* tetragonal MoSi2(110)/orthorhombic SrBi2Ta2O9(100) interface: r2SCAN+rVV10 with HSE06 band edges (remark: this method failed a lab check: a barrier's change between two metals on one substrate) electron barrier height 0.24 eV, hole barrier height 3.50 eV
* rhombohedral Sb2Te2Se(0001) deposited on γ-Sr2GeSe4(100): r2SCAN+rVV10 W_sep 0.30 J m-2, shortest interatomic distance across the interface 3.25 angstrom, interface dipole potential 0.31 eV
* Fm-3m Cu(100) on Cmcm CaSO4(010): r2SCAN+rVV10 (remark: this method failed a lab check: work of separation) W_sep 0.40 J m-2
* orthorhombic BaAg2(011) deposited on cubic CdS(110): r2SCAN+rVV10 shortest interatomic distance across the interface 2.70 angstrom, interface dipole potential -2.63 eV